DFT results

tetragonal MgGaN (P4/nmm, no. 129) | PBE+D3(BJ) (remark: doubtful) | D(E) averaged from about 0.4 eV below to about 0.4 eV above E$_F$: 0.104 states/eV per atom
trigonal NbW$_2$Mo$_2$C$_5$ (P3m1, no. 156), neutral W$_{\mathrm{Nb}}$, cell size N$_{atoms}$ = 40 | DFT-PBEsol | D(E) averaged from about 0.4 eV below to about 0.4 eV above E$_F$: 0.298 states/eV per atom
Pt5Cu3Al2 (C2/m), Pb substituting for Pt (next to 6 Cu and 6 Pt), 1 in 15 | WC | D(E) averaged from about 0.4 eV below to about 0.4 eV above E$_F$: 0.480 states/eV per atom
tetragonal rutile VO$_2$ | DFT-PBE | D(E) averaged from about 0.4 eV below to about 0.4 eV above E$_F$: 0.545 states/eV per atom | spin polarization ratio near the Fermi energy: 85.42 % | largest atomic spin magnetic moment: 1.051 Bohr magnetons
monoclinic Hf$_6$CN$_5$ (P2/m, no. 10), Sb$_{\mathrm{Hf}}$ (site 2 of 4), Sb doping level: 16.7% | revTPSS | D(E) averaged from about 0.4 eV below to about 0.4 eV above E$_F$: 0.270 states/eV per atom
rhombohedral Si$_4$CGe$_3$ (R3m, no. 160) | WC | D(E) averaged from about 0.4 eV below to about 0.4 eV above E$_F$: 0.078 states/eV per atom
tetragonal ordered Ta$_{0.8}$Nb$_{0.2}$C (I4/mmm, no. 139), N$_{\mathrm{C}}$ (next to 6 Ta), N doping level: 20% | DFT-PBE | D(E) averaged from about 0.4 eV below to about 0.4 eV above E$_F$: 0.343 states/eV per atom
Heusler VCo$_2$Sn | DFT (LDA) (remark: doubtful) | D(E) averaged from about 0.4 eV below to about 0.4 eV above E$_F$: 1.134 states/eV per atom | spin polarization ratio near the Fermi energy: 24.60 %